Ga substituting for Si in SiO2 (space group R-3) (8.33% Ga) was studied in DFT (PBEsol) (remark: doubtful: the cell isn't fully relaxed), where its total magnetic moment per cell equals 1 Bohr magnetons and its maximum local spin moment equals 0.153 Bohr magnetons.
A neutral missing Mo atom (next to 3 Se and 3 Te) in trigonal TaMoSe2Te2 (space group P3m1) (36-atom supercell) was studied in DFT (PBEsol) (remark: doubtful), where its total magnetic moment per cell equals 0.000 Bohr magnetons and its maximum local spin moment equals 0.000 Bohr magnetons.
Within r²SCAN+rVV10, Hg substituting for Bi in eulytine (bismuth orthosilicate) (substitution level 1/8) is found to have a total magnetic moment per cell of 0.999 Bohr magnetons and a maximum local spin moment of 0.072 Bohr magnetons.
Si substituting for Al (site 4 of 4) in trigonal InAl2PAs2 (space group P3m1) (substitution level 1/16) was studied in DFT (PBEsol) (remark: doubtful: the moment doesn't fit the electron count, so bands are partly filled on this k-mesh), where its total magnetic moment per cell equals 0.556 Bohr magnetons and its maximum local spin moment equals 0.082 Bohr magnetons.
Within SCAN, a neutral missing Mg atom in tetragonal ordered Mg0.5Cd0.5O (space group I-42d) (32-atom supercell) is found to have a total magnetic moment per cell of 2 Bohr magnetons and a maximum local spin moment of 0.422 Bohr magnetons.
Within DFT (PBEsol), In substituting for Ca in calcium oxide (substitution level 1/27) is found to have a total magnetic moment per cell of 1 Bohr magnetons and a maximum local spin moment of 0.251 Bohr magnetons.
Within LDA+U, Ir substituting for Mg in geikielite (MgTiO3) (space group R-3) (1 in 8) is found to have a total magnetic moment per cell of 1 Bohr magnetons and a maximum local spin moment of 0.231 Bohr magnetons.
Within DFT (PBEsol), neutral antisite As on the Al sublattice in orthorhombic GaAl2BAs4 (space group Pmm2) (64-atom supercell) (remark: doubtful) is found to have a total magnetic moment per cell of 0.208 Bohr magnetons and a maximum local spin moment of 0.020 Bohr magnetons.
B substituting for C (5-fold site) in calcium carbide-III (substitution level 1/16) was studied in DFT (PBEsol), where its total magnetic moment per cell equals 1 Bohr magnetons and its maximum local spin moment equals 0.167 Bohr magnetons.
Within r2SCAN meta-GGA, Hf substituting for Nb (site 2 of 2) in β-bismuth niobate (substitution level 1/4) is found to have a total magnetic moment per cell of 1 Bohr magnetons and a maximum local spin moment of 0.183 Bohr magnetons.
Within r2SCAN meta-GGA, Rh substituting for Mg in tetragonal magnesium acetylide (space group P42/mnm) (substitution level 1/16) is found to have a total magnetic moment per cell of 1 Bohr magnetons and a maximum local spin moment of 0.644 Bohr magnetons.
A neutral Si interstitial in LaSi2TaO8 (space group I-4) (24-atom cell) was studied in LMBJ, where its total magnetic moment per cell equals 0.000 Bohr magnetons and its maximum local spin moment equals 0.832 Bohr magnetons.
Within r²SCAN+D3(BJ)-ATM, a neutral missing Cu atom in cubic CaCu3Sn4O12 (space group Im-3) (40-atom supercell) is found to have a total magnetic moment per cell of 3 Bohr magnetons and a maximum local spin moment of 0.678 Bohr magnetons.
Within r2SCAN meta-GGA, neutral antisite As on the Se sublattice in a sheet of AsSeCl (36-atom supercell) (remark: doubtful) is found to have a total magnetic moment per cell of 1 Bohr magnetons.
Within r²SCAN+rVV10, a neutral Li interstitial defect in trigonal In3GaAl4N8 (space group P3m1) (48-atom supercell) (remark: doubtful) is found to have a total magnetic moment per cell of 0.125 Bohr magnetons and a maximum local spin moment of 0.009 Bohr magnetons.
Ru substituting for Cu (site 1 of 2) in Cu3Nb2O8 (space group P-1) (1 in 6) was studied in r²SCAN+D3(BJ) (remark: not the ground state), where its total magnetic moment per cell equals 5 Bohr magnetons and its maximum local spin moment equals 1.102 Bohr magnetons.
Within r2SCAN meta-GGA, a neutral missing Ca atom in cubic Ca6TiO8 (space group Fm-3m) (30-atom supercell) is found to have a total magnetic moment per cell of 1.997 Bohr magnetons and a maximum local spin moment of 0.341 Bohr magnetons.
Rh substituting for Cu in triclinic copper tungstate (space group P-1) (substitution level 1/4) was studied in r²SCAN0 (remark: not the ground state), where its total magnetic moment per cell equals 2 Bohr magnetons and its maximum local spin moment equals 0.835 Bohr magnetons.
Within DFT (PBEsol), Ga substituting for In (site 2 of 2) in rhombohedral ScIn2CrO6 (space group R3) (substitution level 1/8) is found to have a total magnetic moment per cell of 12 Bohr magnetons and a maximum local spin moment of 2.505 Bohr magnetons.
A neutral F interstitial in RbNaPtF6 (space group P312) (27-atom cell) was studied in DFT (PBEsol), where its total magnetic moment per cell equals 1 Bohr magnetons and its maximum local spin moment equals 0.241 Bohr magnetons.
Sn substituting for Fe in cubic barium iron tantalate (space group Fm-3m) (substitution level 1/4) was studied in rMS-RPBEl (remark: not the ground state; doubtful: the cells may be in different spin or electronic states, so their differences needn't come from the stated change), where its total magnetic moment per cell equals 14 Bohr magnetons and its maximum local spin moment equals 3.987 Bohr magnetons.
F substituting for O (site 3 of 4) in lanarkite-type dilead molybdate (substitution level 1/20) was studied in r2SCAN meta-GGA, where its total magnetic moment per cell equals 1 Bohr magnetons.
Se substituting for Cl in Rb4AuI2Cl (space group P2/m) (1 in 4) was studied in r²SCAN+D3(BJ)-ATM, where its total magnetic moment per cell equals 1 Bohr magnetons and its maximum local spin moment equals 0.840 Bohr magnetons.
Zr substituting for Fe (next to 8 Fe) in D03 Fe3Ga (substitution level 1/24) was studied in MS1, where its total magnetic moment per cell equals 54.73 Bohr magnetons and its maximum local spin moment equals 2.580 Bohr magnetons.
Within SCAN+rVV10, W substituting for vanadium (next to 6 S) in trigonal MoVS3Se (space group P3m1) (substitution level 1/6) (remark: doubtful) is found to have a total magnetic moment per cell of 4.534 Bohr magnetons.
Within r2SCAN meta-GGA, Si substituting for As in zircon-type ScAsO4 (space group I41/amd) (16.7% Si) is found to have a total magnetic moment per cell of 1 Bohr magnetons and a maximum local spin moment of 0.191 Bohr magnetons.
A neutral Ni interstitial in TlNiGaF6 (space group P312) (27-atom cell) was studied in BEEF-vdW, where its total magnetic moment per cell equals 6 Bohr magnetons and its maximum local spin moment equals 1.648 Bohr magnetons.
Zr substituting for In in chalcopyrite silver indium sulfide (substitution level 1/8) was studied in DFT-LDA (remark: doubtful), where its total magnetic moment per cell equals 0.185 Bohr magnetons and its maximum local spin moment equals 0.124 Bohr magnetons.
Se substituting for Cl (site 1 of 2) in Cs4AuHCl2 (space group P2/m) (1 in 8) was studied in r2SCAN meta-GGA, where its total magnetic moment per cell equals 1 Bohr magnetons.
A neutral native Mn interstitial in triclinic MnI4 (space group P-1) (30-atom supercell) was studied in SOGGA11, where its total magnetic moment per cell equals 25 Bohr magnetons and its maximum local spin moment equals 4.062 Bohr magnetons.
Within DFT (PBEsol), a neutral missing O atom (4-fold site) in trigonal Li2BaMnV2O8 (space group P-3) (42-atom supercell) is found to have a total magnetic moment per cell of 15 Bohr magnetons and a maximum local spin moment of 4.043 Bohr magnetons.
Cd substituting for Tl in rhombohedral BaTl2S2 (space group R-3m) (substitution level 1/14) was studied in r2SCAN meta-GGA, where its total magnetic moment per cell equals 1 Bohr magnetons and its maximum local spin moment equals 0.163 Bohr magnetons.